Task: estimate the DFT-PBE result for a nanosheet of WMo3O12 (tungsten molybdenum oxide) in #38 (1-layer) (remark: doubtful: the gap is so narrow that the bands may be crossed or inverted).
Answer: computed energy band gap 0.03 eV

Task: estimate the DFT-PBE result for the (11-20) surface of PdTeSe in P3m1 (5.9 Å film).
Answer: mean NN distance 2.548 Å, film thickness t from the outermost nuclear positions 3.702 Å and shortest nearest-neighbor distance 2.461 Å

Task: estimate the DFT-PBEsol result for the (100) facet of TaWN2 (tantalum tungsten nitride) in #44 (film thickness 4.3 Å).
Answer: work function Φ 4.13 eV

Task: estimate the PBE+D3(BJ) result for a sheet of HfSSe in Cm (1 layer).
Answer: computed min. direct gap 0.856 eV

Q: What does DFT-r2SCAN give for the (001) facet of orthorhombic ZnSb in #61 (film thickness 8.1 Å)?
A: The γ_surf is 0.35 J/m².

Q: What does DFT-PBEsol give for the (110) facet of Hg2SSe in #26 (film thickness 3.7 Å)?
A: The γ_surf is 0.15 J/m².

Q: What does DFT-r2SCAN give for the (110) facet of zinc-blende MgSe in #216 (film thickness 12.6 Å)?
A: The mean NN distance is 2.528 Å, the film thickness t from the outermost nuclear positions is 10.76 Å and the shortest nearest-neighbor distance is 2.487 Å.

Task: estimate the MACE-MPA-0 (machine-learned potential) result for IrPd in P4/mmm (remark: without LO-TO splitting).
Answer: highest optical phonon frequency at Γ 185 cm⁻¹

Q: What does DFT-PBEsol give for an O_N center in HfWN2 (hafnium tungsten nitride) in #187 (substitution level 1/18)?
A: The lattice constant a is 2.956 Å, the lattice parameter c is 5.629 Å, the average distance from the dopant site to its 6 nearest neighbors is 2.286 Å and the volumetric strain based on volume per atom is 0.295 %.

Task: estimate the DFT-PBE result for Ti2NbCN2 in #71 (remark: without LO-TO splitting).
Answer: highest optical phonon frequency at Γ 645 cm⁻¹

Task: estimate the DFT-HSE06 result for a Hf_Ti center in TiSiO4 in #5 (substitution level 1/6).
Answer: computed largest spacing between adjacent energy levels near the Fermi level 5.733 eV and computed gap between the highest occupied and lowest unoccupied levels 5.733 eV

Q: What does DFT (LDA) give for Sr2ZrRuO6 (strontium zirconium ruthenium oxide) in #87?
A: The ΔE_f is -3.14 eV per atom.

Task: estimate the HSEsol result for a P_Te center (next to 3 W) in WMoTe4 (tungsten molybdenum telluride) in #187 (substitution level 1/16).
Answer: computed gap between the highest occupied and lowest unoccupied levels 0.000 eV

Q: What does DFT-PBE give for Mg6AsP3 in R-3m?
A: The computed energy band gap is 0.56 eV.

Task: estimate the DFT-PBE result for Pb3GeTeSe3 in #8.
Answer: lattice constant a 8.954 Å, unit-cell parameter b 8.899 Å, lattice parameter c 6.211 Å and β (conventional cell) 90.06 degrees

Task: estimate the SevenNet-l3i5 (machine-learned potential) result for a Bi_Ge center (site 2 of 4) in SnSi3Ge4 in #156 (substitution level 1/16).
Answer: energy of substitution 0.94 eV

Task: estimate the DFT-PBE result for a sheet of CaBiS2F.
Answer: electron affinity (EA) 4.23 eV

Task: estimate the SCAN result for the (001) facet of NaCl-type LiBr (film thickness 16.2 Å).
Answer: electron affinity (EA) 1.07 eV

Q: What does DFT-r2SCAN give for SrAg2 in Imma?
A: The D(E) averaged from about 0.4 eV below to about 0.4 eV above E_F is 0.377 states/eV per atom.

Task: estimate the DFT-PBEsol result for the (100) facet of WRuN (tungsten ruthenium nitride) in #129 (film thickness 5.6 Å).
Answer: work function Φ 5.03 eV

Task: estimate the HSEsol result for the (100) surface of SnSiO4 in C2 (5.0 Å film) (remark: doubtful: the k-points may have missed a band edge, or a crossing of bands).
Answer: electron affinity (EA) 7.26 eV

Task: estimate the DFT-PBEsol result for the (110) facet of Ti2N2O in #36 (film thickness 10.3 Å).
Answer: electron affinity (EA) 2.59 eV

Task: estimate the DFT-PBEsol result for PtPdGeSi in #6.
Answer: D(E) averaged from about 0.4 eV below to about 0.4 eV above E_F 0.272 states/eV per atom

Q: What does DFT (LDA) give for the (001) facet of CuS2 (copper sulfide) in #205 (film thickness 5.7 Å)?
A: The D(E) averaged from about 0.2 eV below to about 0.2 eV above E_F is 0.808 states/eV per atom.